bare Mo(110), bis(tert-butylimido)bis(dimethylamido)molybdenum adsorbed, 1.54 nm² cell, gas at 10 Pa; transition-state theory on optB88-vdW//r2SCAN+rVV10 (remark: not checked against measurements); log10 of the equilibrium fractional coverage by the intact molecule, ignoring reactions (250 °C) 0.0
reaction Al(acac)(CH3)2* → Al(CH3)2* + acac* on Rh(211), acac: acetylacetonate; harmonic transition-state theory on RPBE//rev-vdW-DF2 (remark: only an estimate, as no saddle converged); log10 of the backward rate constant in s⁻¹ (300 °C, per site at unit coverages) 1.9; log10 of the reaction probability per collision from the gas (300 °C) -16.1